PBEsol predicts that MnV2B4 (space group Immm) has a ΔEf of -0.66 eV/atom. SevenNet-l3i5 (machine-learned potential) predicts that AgMn2SbTe4 (space group I-42m) (remark: not the ground state) has a ΔEf of -0.06 eV/atom. LDA gives HfNi4S4 (space group I-42m) a ΔEf of -0.67 eV/atom. PBEsol predicts that NbRu2Ag (space group P4/mmm) has a ΔEf of 0.11 eV/atom. SCAN+rVV10 gives SrLiP (space group P63/mmc) a ΔEf of -1.16 eV/atom. WC predicts that Ta3TiO8 (space group I-42m) (remark: doubtful: it includes the strain energy of another functional's geometry) has a ΔEf of -2.81 eV/atom. r²SCAN+rVV10 predicts that SnGeS3 (space group P21/c) has a ΔEf of -0.51 eV/atom. PBEsol gives Zr3In2 (space group R-3m) a ΔEf of -0.25 eV/atom. HSE06 gives HfAuCu4 (space group F-43m) (remark: doubtful: it includes the strain energy of another functional's geometry) a ΔEf of -0.25 eV/atom. SevenNet-l3i5 (machine-learned potential) predicts that Rb2TaBr6 (space group Fm-3m) has a ΔEf of -1.42 eV/atom. BLYP predicts that Hf2RhCu3Al2 (space group P3m1) (remark: doubtful: it includes the strain energy of another functional's geometry) has a ΔEf of -0.47 eV/atom. vdW-DF2 gives Zr3Sb4 (space group I4/mmm) (remark: doubtful: it includes the strain energy of another functional's geometry) a ΔEf of -0.19 eV/atom.